DFT results

Q: What does r2SCAN give for cubic Cs2RbAsF6 (Fm-3m, No. 225) (+1.2% (110) biaxial strain)?
A: The strain energy is 0.606 meV atom⁻¹ and the average of the two in-plane principal stresses (tension taken as positive) is 0.583 GPa.